Calculated properties

r²SCAN-D4//ωB97X-D3(BJ) predicts that the gas-phase dissociative ionization e⁻ + Fe(dmbd)(CO)2 → Fe(CO)2⁺ + dmbd + 2 e⁻ (dmbd: 2,3-dimethylbutadiene) (remark: not checked against measurements; a ground state's spin is unsure) has a minimum energy thermochemically required for the reaction at 0 K of 9.31 eV. HSE06 on r²SCAN+rVV10 geometries gives m-phase Hf0.5Zr0.5O2 (P21/c) with a silicon content of 6.25% of all cations (unstressed, disorder represented by a single Hf15Zr15Si2O64 quasirandom cell) (remark: not checked against measurements) a highest occupied level relative to that of the polar Pca2_1 phase, aligned at the anions of -0.03 eV and a CBO with respect to the polar Pca21 phase, aligned at the anions of -0.07 eV. LAK on r²SCAN geometries gives an O atom (bonded to 4 Zn; to 5 Zn without the defect; 2.97 Å from the defect) at an O vacancy (charge 0; the missing O was bonded to 4 Zn; nearest metals Zn at 1.5 Å, Zn at 1.7 Å, Zn at 2.0 Å, Zn at 2.1 Å and Zn at 2.8 Å) in a-GaZnO (Ga:Zn = 1:5) (remark: such values missed their lab check; a learned potential made the glass) a ¹⁷O C_Q of -2.29 MHz. optB88-vdW//rev-vdW-DF2 predicts that cyclo[CH(O)CH2CHCHCHCHCH2CH]* + O* → cyclo[C(O)CH2CHCHCHCHCH2CH]* + OH* on Cu(111) (remark: not checked against measurements) has a reaction energy for separately adsorbed reactants and products of -0.87 eV. r²SCAN+rVV10 predicts that an adatom of Ti on free-standing monolayer 1T-ZrS2 (remark: a further charge may be stable) has a stable defect charge q (EF = midgap) of 1 e. GGA-PBEsol predicts that the band of the Si-H stretch of SiH bonded to three Si (one mode per cell) at the reacting site before the step SbH3(g) → SbH2* + H* (at two bonded surface atoms (bare Si and bare Si)) on Si(110) covered with hydrogen except at the reacting site (slab model with a cell area of 1.3 nm²) has a harm. freq. of 2091 cm^-1. one-shot HSE06 on r²SCAN+rVV10 orbitals and geometries gives a freestanding Hf0.5Zr0.5O2 membrane with (101) faces and 8 cation layers, derived from the polar oIII polymorph (Pca2_1) (polar axis c, Hf and Zr in alternate planes, in-plane lattice relaxed, with areas as cut, with 1 × (OH⁻ added on the positive face and H⁺ added on the negative face) per 37 Å² cell) (remark: not checked against measurements; sensitive to the arrangement of H; the k-mesh can miss a band edge) an IP of the P+ surface of 7.00 eV, an ionization potential (IP) of the negative polar face of 7.05 eV, a χ (P⁺ surface) of 1.42 eV, a P− surface electron affinity of 1.47 eV and a calculated electronic band gap (counting any surface states) of 5.6 eV. GGA-PBEsol predicts that polar orthorhombic (Pca21) ZrO2 with Ga on 3.12% of the cation sites, Sc on 3.12% of the cation sites and compensating vacancies on 1.56% of the O sites (stress-free, one quasi-random Zr30GaScO63 cell) has a mean static dielectric constant at fixed strain of 26.9, a static relative permittivity εr along the long axis a at constant strain of 22.8, a static relative permittivity εr along the b axis at constant strain of 28.1 and a clamped static relative permittivity along the polar axis c of 29.9. rev-vdW-DF2 gives AlHCl(ads) → AlCl(ads) + H(ads) on Al-terminated RuAl(100) an Al-H bond length in the transition state (breaking bond) of 3.44 Å, an imaginary frequency of the transition state (magnitude, rigid slab) of 64 cm^-1, a net QTAIM charge on the adsorbate in the transition state of -1.24 e and a zero-point energy correction to the forward activation energy of -0.05 eV. r²SCAN+rVV10 gives one Bi atom on free-standing monolayer h-BN with a 21.8° tilt boundary of pentagons and heptagons, with B-B bonds (at the transition state for passing through) an energy cost of deforming the sheet of 11.36 eV. ωB97M-V//ωB97X-D3(BJ) predicts that gaseous SF5CF2 (remark: not checked against measurements) has an adiabatic electron affinity (anion is a weakly bound complex of fragments) of 3.16 eV. DD-r²SCAN gives a substitutional lithium impurity at the gallium site paired with a vacancy on the oxygen sublattice in beta-Ga2O3 (minimum-energy configuration at every charge state) (remark: the supercell may bias an open shell's anisotropy; not checked against measurements) a lowest principal value of the defect elastic dipole, q = +2, Fermi energy at the valence-band maximum (expansion positive) of 2.6 eV, a second-largest principal value of the elastic dipole tensor Pij at q = +2 with the Fermi level at the valence band edge (positive sign for expansion) of 6.6 eV and a most positive principal value of the elastic dipole tensor for charge state +2, Fermi level pinned at the VBM (positive for an expansive defect) of 7.9 eV. r²SCAN-D4//PBE0-D3(BJ) predicts that the gas-phase reaction SiH2I2 → SiHI2 + H (remark: not checked against measurements) has a reaction enthalpy ΔrH at T = 298 K of 341.9 kJ mol⁻¹. PW6B95-D3(BJ)//ωB97X-D3(BJ) gives the vapor-phase reaction of the amidinate Ir(Me-amd)(CO) with SiH4 yielding IrH(Me-amd)(SiH3)(CO) (Me-amd: N,N'-dimethylacetamidinate) (remark: the same calculation in ωB97M-V missed its lab check on transition metals' reaction enthalpies) an enthalpy change of the reaction at 298 K of -225.8 kJ mol⁻¹. LAK on r²SCAN geometries gives a Zn atom (bonded to 3 O; to 4 O without the defect; 3.14 Å from the defect) at interstitial H (charge -1; as a hydroxyl; nearest metals In at 2.7 Å, In at 2.8 Å, In at 2.9 Å, In at 3.0 Å and Zn at 3.1 Å) in non-crystalline In–Ga–Zn oxide with [In]:[Ga]:[Zn] = 3:1:1 (remark: such values missed their lab check; a learned potential made the glass; metals trap two of the electrons, and in HSE06 such forms are almost never as stable as charge +1; includes a lasting rearrangement of the glass) a ⁶⁷Zn NMR quadrupolar coupling parameter C_Q of 28.3 MHz. r²SCAN gives SiGe (F-43m) with a substitutional indium concentration of 1.5×10²¹ cm⁻³ (6.25% of the germanium sublattice) (ordered alloy supercell, periodic charge-neutral doping, pristine r2SCAN lattice constants, SOC not included) (remark: not checked against measurements) an energy of the L valley above the CBM (undoped) of 0.421 eV.